First-principles data

argutite (germanium dioxide), Te dopant on an O site, 1/32 substitution; HSE; substitution energy E_sub: 10.10 eV
beta′-molybdenum trioxide, Lu dopant on a Mo site (site 1 of 2), 1/8 substitution; r²SCAN; substitution energy E_sub: 2.50 eV
AuCa6Zn5 (space group C2/m), Mg dopant on a Zn site (next to 8 Ca), 1/15 substitution; vdW-DF-cx (remark: doubtful: it includes the strain energy of another functional's geometry); substitution energy E_sub: 0.21 eV
TiTaCo2Al4 (space group P4mm), Hf substituting for Ta, 1 in 4; vdW-DF3-opt1; substitution energy E_sub: -0.37 eV
TiPdSi (space group Pnma), Ge substituting for Si, 1 in 8; HSE (remark: doubtful: it includes the strain energy of another functional's geometry); substitution energy E_sub: 0.40 eV
CHf2Se (space group R3m), Sn dopant on a Hf site (site 1 of 2), 1/14 substitution; OFR2 (remark: doubtful: it includes the strain energy of another functional's geometry); substitution energy E_sub: 5.10 eV
Bi2CuO4 (space group P4/ncc), Cl substituting for O, 1 in 16; SevenNet-l3i5 (machine-learned potential) (remark: not the ground state); substitution energy E_sub: 1.26 eV
Ni2VPO7 (space group Cm), Au substituting for Ni, 1 in 6; GGA-PBEsol; substitution energy E_sub: 2.08 eV
tricalcium silicate (space group P63mc), Cl dopant on an O site (site 3 of 3), 1/20 substitution; GGA-PBEsol; substitution energy E_sub: 5.00 eV
Au2Cu13 (space group P-1), Cd substituting for Au, 1 in 4; LDA (remark: doubtful: it includes the strain energy of another functional's geometry); substitution energy E_sub: 0.31 eV
As2BaCu4 (space group R-3m), Sn dopant on an As site, 1/8 substitution; r²SCAN; substitution energy E_sub: 0.97 eV
TiV4W (space group F-43m), Cr dopant on a W site, 1/4 substitution; BLYP (remark: doubtful: it includes the strain energy of another functional's geometry); substitution energy E_sub: 0.99 eV
B-niobium pentoxide (space group C2/c), Lu dopant on a Nb site, 1/8 substitution; SevenNet-0+D3(BJ) (machine-learned potential); substitution energy E_sub: 1.39 eV
Al2Ru (space group I4/mmm), Sb dopant on an Al site, 1/32 substitution; r2SCAN+rVV10; substitution energy E_sub: 2.32 eV
Mg3Se4Zn (space group P-43m), Te dopant on a Se site, 1/16 substitution; rMS-RPBEl (remark: doubtful: it includes the strain energy of another functional's geometry); substitution energy E_sub: 0.74 eV
BaZrF6 (space group Cmme), Br substituting for F (3-fold site), 1 in 24; HSE; substitution energy E_sub: 3.76 eV
Nb3Ir (space group Pm-3n), Pb substituting for Nb, 1 in 24; PET-MAD-S 1.6 (machine-learned potential); substitution energy E_sub: 1.32 eV
BaBiO3 (space group P-1), Se substituting for Bi (site 2 of 2), 1 in 6; PET-OMAD-S (machine-learned potential); substitution energy E_sub: 0.92 eV
MgAgZn (space group P-6m2), Li substituting for Zn, 1 in 12; HSE (remark: doubtful: it includes the strain energy of another functional's geometry); substitution energy E_sub: -0.16 eV
Mo2N4TiV (space group P3m1), Mn dopant on a vanadium site, 1/4 substitution; GGA-PBEsol; substitution energy E_sub: 1.56 eV
PdPt2NiGe2 (space group P3m1), Ir substituting for Pt (next to 4 Ge, 3 Pd and 3 Pt), 1 in 12; MACE-MPA-0 (machine-learned potential); substitution energy E_sub: 0.58 eV
AuCo4Zr (space group F-43m), Al dopant on a Co site, 1/16 substitution; PET-OMat-S (machine-learned potential); substitution energy E_sub: -0.89 eV
cubic hafnium pyrovanadate (space group Pa-3), Sb dopant on a Hf site, 1/4 substitution; r²SCAN; substitution energy E_sub: 7.97 eV
Ru7B3 (space group P63mc), N substituting for B, 1 in 12; HSE (remark: doubtful: it includes the strain energy of another functional's geometry); substitution energy E_sub: 2.67 eV
AuCoSn6 (space group R-3), Pd dopant on an Au site, 1/4 substitution; SOGGA11 (remark: doubtful: it includes the strain energy of another functional's geometry); substitution energy E_sub: -0.37 eV
Cu2O2Sr (space group Fddd), Ga dopant on a Cu site, 1/12 substitution; PET-OMat-S (machine-learned potential); substitution energy E_sub: 0.12 eV
Al7As3P4 (space group C2), Sn dopant on a P site (site 2 of 2), 1/8 substitution; GGA-PBEsol (remark: doubtful: it relaxed to a cell whose proportions differ from the given one's by over 8%); substitution energy E_sub: 2.70 eV
Ta2VO6 (space group P42/mnm), Se substituting for O (site 2 of 2), 1 in 24; GGA-PBEsol (remark: not the ground state); substitution energy E_sub: 5.86 eV
Mg2O4Zr (space group I41/amd), Na dopant on a Mg site, 1/8 substitution; HSE (remark: doubtful: it includes the strain energy of another functional's geometry); substitution energy E_sub: 5.52 eV
cubic tantalum carbide, Re dopant on a Ta site, 1/16 substitution; PET-OMat-S (machine-learned potential); substitution energy E_sub: 2.96 eV
FeAl6 (space group Cmcm), As substituting for Al (site 3 of 3), 1 in 24; GGA-PBEsol; substitution energy E_sub: 0.90 eV
Cd3Te8Zn5 (space group Pmm2), Cl dopant on a Te site (site 5 of 6), 1/16 substitution; HSE (remark: doubtful); substitution energy E_sub: 0.93 eV